Computed values

formula & symmetry & case & method & vacuum work function [eV] \\
\hline
LaPtGa2Al & Imm2 & (011) surface, ending in half a plane of La over Al & r2SCAN meta-GGA & 3.01 \\
(-111)-oriented triclinic Cu₄NiSi₂S₇ surface & P1, #1 & terminated by Si over S & r2SCAN meta-GGA & 4.56 \\
TiAl3 & I4/mmm & (101) surface, ending in half a plane of Al over Al, Al, Al and Ti & r2SCAN meta-GGA & 4.38 \\
(001)-oriented orthorhombic LaAg₂ surface & Imma, #74 & terminated by 2 Ag over La & r2SCAN meta-GGA & 3.79 \\
(001)-oriented tetragonal YFe₂Ge₂ surface & I4/mmm, #139 & terminated by Ge over 2 Fe & r2SCAN meta-GGA & 4.59 \\
(001)-oriented orthorhombic Ti₆Mn₅Si surface & Pmmn, #59 & terminated by 2 Ti over 2 Mn & r2SCAN meta-GGA & 4.44 \\
(011)-oriented MnP-type cobalt arsenide surface & - & terminated by As over Co & r2SCAN meta-GGA & 4.97 \\
(101)-oriented tetragonal FeCoSn₄ surface & I422, #97 & terminated by a half layer of Sn over Fe & r2SCAN meta-GGA & 4.21 \\